Crystal & Space group & Theory & Magnetic moment per atom [Bohr magnetons per atom] \\
\hline
cubic La3SbTe3 & No. 198 & r2SCAN+rVV10 & 0.00 \\